At the r2SCAN + SOC level, cubic Cs2RbCrCl6 in Fm-3m shows an orbital moments (spins along [1 1 −1], Cr) of -0.017 μB and an orbital moments (spins along [1 −1 0], Cr) of -0.017 μB.
According to r2SCAN with HSE06 band edges, Si on V's site in scheelite-type YVO4 in I41/a (in the growth that favours it most) (remark: further charges may be stable) has a formation energy with Fermi level at valence band top (charge 0) of 1.57 eV and a formation energy with Fermi level at valence band top (charge -1) of 2.86 eV.